Simulation summary

## clean (0001)-oriented α-Al2O3 surface, surface O atom (bonded to 2 Al, and to Si of the adsorbate; 0.2 Å above the adsorbate-free surface's top heavy atom) beside reacted Si2H6 (split into H5Si2 (on O) and H (on Al)), θ = 0.73 nm⁻²
r²SCAN+rVV10 results
remark: other products may be lower
shortest O–Al bond length: 1.89 Å
maximum O–Al bond length: 1.95 Å
interatomic distance of the O-Si bond (substrate to adsorbate): 1.68 Å